{"compound": "CuNi6O12", "space_group": "P-1", "method": "r2SCAN meta-GGA", "formation energy from the elements [eV per atom]": -0.90}
{"compound": "TaFe2Ru9Ga6", "space_group": "P-31m, No. 162", "method": "r2SCAN meta-GGA", "atomic volume [Å³ per atom]": 13.6}
{"compound": "NaHf3Pt3CuSn2Sb2", "space_group": "R3m, No. 160", "system": "temperature: 300", "method": "HSE06 hybrid DFT", "phonon thermal conductivity along c at 300 K from Boltzmann transport calculations with the HSE06 hybrid functional [W/(m K)]": 2.48}
{"compound": "NaSr2Ge2", "space_group": "P4/mbm, No. 127", "system": "spin-orbit: if heavy", "method": "r2SCAN meta-GGA", "ρph(300 K) along the most conductive axis [uOhm cm]": 26.39, "resistivity anisotropy ρ_max/ρ_min": 1.70, "electrical resistivity due to phonon scattering at 77 K in the Ziman approximation, using r2SCAN with any correction for spin-orbit interaction [uOhm cm]": 7.20, "temperature coefficient of the phonon-limited resistivity at 300 K (r2SCAN, with any spin-orbit correction) [% per K]": 0.347, "electron transport relaxation time τtr at 300 K (Drude model, r2SCAN, incl. any SOC correction) [fs]": 17.1, "r2SCAN plasma energy including any spin-orbit correction [eV]": 2.81}
{"compound": "Li3O2", "space_group": "P63/mmc, No. 194", "method": "r2SCAN meta-GGA", "density [g/cm^3]": 2.10, "decomposition energy (negative if stable) [meV per atom]": 153, "cohesive energy per atom [eV per atom]": 3.73}
{"compound": "Hg2SeS", "space_group": "Cmmm, No. 65", "method": "r2SCAN meta-GGA", "calculated band gap [eV]": 0.00}
{"compound": "BeCN2", "space_group": "Amm2", "method": "r2SCAN+rVV10", "density [g/cm^3]": 2.24, "decomposition energy (negative if stable) [meV per atom]": 116, "cohesive energy per atom [eV per atom]": 5.82}
{"compound": "CuCd2AlSe4", "space_group": "I-42m, No. 121", "method": "r2SCAN+rVV10", "formation energy from the elements [eV per atom]": -0.72}
{"compound": "V2C", "space_group": "Pbcn", "method": "phonons alone in r2SCAN, at 300 K", "electron MFP at 300 K (r²SCAN, incl. SOC correction if any) [nm]": 4.4, "electron-phonon resistivity ρe-ph at T = 300 K [uOhm cm]": 49.98}
{"compound": "Mo4O9F3", "space_group": "R3, No. 146", "system": "wavelength: 555, thickness: 200", "method": "r2SCAN meta-GGA", "CIE b*": -6, "C* (CIE L*C*h)": 29, "flat-surface solar absorptance [%]": 58, "visible light transmittance of a film 200 nm thick [%]": 6, "width of the hyperbolic energy window [eV]": 0.00, "difference in %R between polarizations (λ = 555 nm) [points]": 0}
{"compound": "WB6O12", "space_group": "R-3", "method": "HSE06 hybrid DFT", "calculated minimum direct band gap [eV]": 4.98}
{"compound": "Ca6Sn2NF", "space_group": "Fm-3m", "system": "(111) surface", "method": "r2SCAN meta-GGA", "remark": "may be polar", "surface formation energy [J m⁻²]": 0.80}
{"compound": "CaMnO3", "space_group": "R-3, No. 148", "method": "r2SCAN+U", "atomic volume [Å³ per atom]": 11.5}
{"compound": "LaCd2ZnP3", "space_group": "Cmcm, No. 63", "method": "DFT (PBEsol)", "elastic shear modulus [GPa]": 37, "tensile modulus [GPa]": 94}
{"compound": "TaW6", "space_group": "R-3m", "method": "r2SCAN+D4", "elastic shear modulus [GPa]": 148, "tensile modulus [GPa]": 383}
{"compound": "LiTiNbPd", "space_group": "P4/nmm", "method": "r2SCAN meta-GGA", "formation energy from the elements [eV per atom]": -0.31}